DFT results

HSE06 predicts that indium oxychloride (InOCl) (space group Pmmn) has a calculated least direct gap of 4.08 eV.
r2SCAN gives CsAgO (space group Cmcm) a calculated least direct gap of 1.68 eV.
HSE06 gives Ag₂PdCl₅ (space group P1̄) a calculated least direct gap of 0.84 eV.
HSE06 predicts that Rb2Ni3S4 (space group Fmmm) has a calculated least direct gap of 2.61 eV.